DFT results

With HSE06, we obtain for a pair made of a beryllium atom occupying a gallium lattice site and a missing arsenic atom (BeGa–VAs) in zinc-blende GaAs (charge -1, spin 1/2, about Cs symmetry, nucleus: Ga with 3 As at 2.51 to 2.64 Å and 1 Ga at 2.85 Å, 3.55 Å from the atom with the most spin, mean of 2 alike) (remark: this charge is never the stable one) a Voronoi atomic spin population ρ of 0.045 electrons, a l = 0 projected spin population in the atom's PAW sphere of 0.013 electrons, a N$_{p}$↑ − N$_{p}$↓ in the atom's PAW sphere of 0.009 electrons and a N$_{d}$↑ − N$_{d}$↓ in the atom's PAW sphere of 0.007 electrons.
Calculations on the 12 In atoms in amorphous ternary oxide containing indium and gallium in a mole ratio of 1 to 5 (quenched sample no. 3, free of defects) with r2SCAN (remark: such values missed their lab check, which had only other elements; a learned potential made the glass) yield a mean absolute ¹¹⁵In quadrupolar coupling constant C_Q over all sites of 209 MHz, a site-averaged magnitude of the ¹¹⁵In NMR quadrupolar coupling C_Q (5 sites with 5 O in the first coordination shell) of 212 MHz and a site-averaged magnitude of the ¹¹⁵In NMR quadrupolar coupling C_Q (7 sites with 6 O in the first coordination shell) of 207 MHz.